First-principles data

We ran ωB97M-V//ωB97X-D3(BJ) on the gas-phase dissociation Pd(OAc)2⁺ → Pd(OAc) + OAc⁺ (rearranged) (remark: not checked against measurements) and found that its dissociation energy D_0 is 1.49 eV.

When gas-phase fragmentation of the SbF2Cl⁻ anion to SbFCl⁻ and atomic fluorine is calculated with ωB97M-V//ωB97X-D3(BJ) (remark: not checked against measurements; a ground state's spin is unsure), the dissociation energy D_0 is 4.55 eV.

When the gas-phase dissociation MoCl3(NCMe)⁺ → MoCl2(NCMe)⁺ (rearranged) + Cl (NCMe: acetonitrile) is calculated with ωB97M-V//ωB97X-D3(BJ) (remark: not checked against measurements), the dissociation energy D_0 is 3.47 eV.

When the gas-phase dissociation BeI⁺ → Be⁺ + I is calculated with ωB97M-V//ωB97X-D3(BJ) (remark: not checked against measurements), the dissociation energy D_0 is 3.05 eV.

We ran ωB97M-V//ωB97X-D3(BJ) on the gas-phase dissociation SiH3Me⁺ → SiH3⁺ + CH3 (remark: not checked against measurements) and found that its dissociation energy D_0 is 1.37 eV.

We ran ωB97M-V//ωB97X-D3(BJ) on the gas-phase dissociation InMe(NHtBu)⁻ → InMe + NHtBu⁻ (remark: not checked against measurements) and found that its dissociation energy D_0 is 2.23 eV.

We ran ωB97M-V//ωB97X-D3(BJ) on the removal of one neutral iodine atom from a free, rearranged ScI2(OH)⁺ ion to leave ScI(OH)⁺ (remark: not checked against measurements) and found that its dissociation energy D_0 is 1.25 eV.

When the gas-phase fragmentation of precursor ion [N(OH)]⁻ to product ion [OH]⁻ by neutral loss of N is calculated with ωB97M-V//ωB97X-D3(BJ) (remark: not checked against measurements; more diffuse functions might bind the anion more; the ion is at best metastable), the dissociation energy D_0 is 1.27 eV.

When the gas-phase dissociation Zr(NEt2)2⁻ → Zr(NEt2) + NEt2⁻ is calculated with ωB97M-V//ωB97X-D3(BJ) (remark: not checked against measurements; a ground state's spin is unsure), the dissociation energy D_0 is 3.47 eV.

We ran ωB97M-V//ωB97X-D3(BJ) on the reaction SiFClBr⁺(g) → SiFBr(g) + Cl⁺(g) (remark: not checked against measurements) and found that its dissociation energy D_0 is 7.69 eV.

We ran ωB97M-V//ωB97X-D3(BJ) on the gas-phase dissociation RhCp(chd)⁺ → Rh(chd)⁺ + Cp (chd: 1,3-cyclohexadiene) (remark: not checked against measurements) and found that its dissociation energy D_0 is 3.59 eV.

When the gas-phase dissociation HfCl3(NHMe)⁻ → HfCl2(NHMe)⁻ + Cl is calculated with ωB97M-V//ωB97X-D3(BJ) (remark: not checked against measurements), the dissociation energy D_0 is 5.08 eV.

We ran ωB97M-V//ωB97X-D3(BJ) on the gas-phase reaction Sc(NH2)3⁻ → Sc(NH2)2⁻ + NH2 (remark: not checked against measurements; the ion is at best metastable) and found that its dissociation energy D_0 is 3.72 eV.

When the gas-phase reaction ReO(OH)⁻ → ReO⁻ + OH is calculated with ωB97M-V//ωB97X-D3(BJ) (remark: not checked against measurements), the dissociation energy D_0 is 5.11 eV.

When the gas-phase Cl-loss channel [WCl4(NH2)]⁺ → [WCl3(NH2)]⁺ + Cl is calculated with ωB97M-V//ωB97X-D3(BJ) (remark: not checked against measurements), the dissociation energy D_0 is 2.19 eV.

We ran ωB97M-V//ωB97X-D3(BJ) on the gas-phase dissociation TeMeCl⁻ → TeCl⁻ + CH3 (remark: not checked against measurements) and found that its dissociation energy D_0 is 1.39 eV.